Computed values

According to r2SCAN+rVV10, a (22-1) slab of P4O3S6 (space group P2_1/m) has a surface energy of 0.15 J/m².

At the DFT (r2SCAN) level, a (0001) slab of CuInAl4S8 (space group R3m) (remark: may be polar) shows a surface energy of 0.62 J/m².

At the DFT (r2SCAN) level, a (310) slab of BaAl11 (space group I4_1/amd) shows a surface energy of 0.84 J/m².

At the DFT (r2SCAN) level, a (10-10) slab of WRh3 (space group P6_3/mmc) shows a surface energy of 2.60 J/m².

According to DFT (r2SCAN), a (112) slab of La2Pd5Cu5 (space group Cmmm) has a surface energy of 1.50 J/m².

At the DFT (r2SCAN) level, a (112) slab of chalcopyrite-type CuPN2 (remark: may be polar) shows a surface energy of 1.63 J/m².

According to DFT (r2SCAN), a (211) slab of Pd3Al (space group Pm-3m) has a surface energy of 1.59 J/m².

At the DFT (r2SCAN) level, a (001) slab of Sr3Pt2Ga (space group Pnma) shows a surface energy of 0.61 J/m².

At the DFT (r2SCAN) level, the (2-10) surface of Cu13Ge2 (space group P-1) shows a surface energy of 1.32 J/m².

According to r2SCAN+rVV10, a (012) slab of TaRhSi (space group Pnma) has a surface energy of 3.03 J/m².

At the DFT (r2SCAN) level, a (141) slab of K3Au5In (space group Imma) shows a surface energy of 0.50 J/m².

At the rev-vdW-DF2 level, a (001) slab of As3Se2 (space group C2/m) shows a surface energy of 0.11 J/m².